Simulation summary

When CrAs2 (Pnn2) (at 10 GPa) is calculated with N12, the mean atomic volume is 14.9 A^3/atom.